First-principles data

crystal & symmetry & method & energy of formation [eV per atom] \\
\hline
Rb$_4$P$_2$S$_6$ & P2$_1$/c, monoclinic & r²SCAN+rVV10 & -1.13 \\